First-principles data

Q: What does TM give for Mo on the Ag site in wurtzite-stannite Ag2HgSnSe4 (substituted fraction x = 1/8)?
A: The net spin magnetization integrated over the cell is 1.002 μB and the largest atomic spin magnetic moment is 0.766 μB.

Q: What does DFT-HSE06 give for a neutral Cs vacancy (site 1 of 3) in ordered Cs1.5K0.5S in #115 (calculated in a cell of 24 atoms)?
A: The net spin magnetization integrated over the cell is 1 μB and the largest atomic spin magnetic moment is 0.096 μB.

Task: estimate the HISS result for a neutral F vacancy (next to 1 Ag, 1 F and 2 Ni) in Ni2AgZnF8 in Cmmm (24-atom cell) (remark: not the ground state).
Answer: net spin magnetization integrated over the cell 7 μB and largest atomic spin magnetic moment 1.806 μB

Task: estimate the rVV10 result for Sb on the S site (site 1 of 4) in ordered Ga0.625Al0.375Se0.5S0.5 in #156 (substituted fraction x = 1/12) (remark: doubtful).
Answer: net spin magnetization integrated over the cell 0.115 μB and largest atomic spin magnetic moment 0.021 μB

Q: What does DFT-PBEsol give for Fe on the Mg site in magnesium orthogermanate (Mg2GeO4) in #227 (substituted fraction x = 1/16)?
A: The net spin magnetization integrated over the cell is 4 μB and the largest atomic spin magnetic moment is 3.438 μB.

Task: estimate the DFT (LDA) result for Ca on the Ga site in hexagonal gallium(III) phosphide (substituted fraction x = 1/18) (remark: doubtful).
Answer: net spin magnetization integrated over the cell 0.195 μB and largest atomic spin magnetic moment 0.033 μB

Task: estimate the DFT-r2SCAN result for a neutral In vacancy (site 2 of 4) in In4Al2P5As in Cm (48-atom cell).
Answer: net spin magnetization integrated over the cell 3 μB and largest atomic spin magnetic moment 0.427 μB

Q: What does DFT-PBEsol give for Se on the I site (site 3 of 4) in cesium tetraiodomercurate(II) (Cs2HgI4) in #4 (substituted fraction x = 1/16)?
A: The net spin magnetization integrated over the cell is 1 μB and the largest atomic spin magnetic moment is 0.422 μB.

Task: estimate the DFT-r2SCAN result for a neutral H interstitial in MnWO4 in Cmcm (36-atom cell) (remark: not the ground state).
Answer: net spin magnetization integrated over the cell 29 μB and largest atomic spin magnetic moment 4.327 μB

Task: estimate the mBEEF result for a neutral Sc vacancy (site 1 of 3) in Sc5GaN6 in #12 (calculated in a cell of 36 atoms) (remark: doubtful: the moment doesn't fit the electron count, so bands are partly filled on this k-mesh).
Answer: net spin magnetization integrated over the cell 1.349 μB and largest atomic spin magnetic moment 0.223 μB

Task: estimate the r²SCAN+D3(BJ)-ATM result for a neutral Ag vacancy in AgVF6 in #148 (calculated in a cell of 32 atoms).
Answer: net spin magnetization integrated over the cell 1 μB and largest atomic spin magnetic moment 0.262 μB

Task: estimate the r²SCAN+D3(BJ) result for a neutral I vacancy in CsVI3 in #194 (calculated in a cell of 30 atoms) (remark: not the ground state).
Answer: net spin magnetization integrated over the cell 19 μB and largest atomic spin magnetic moment 3.001 μB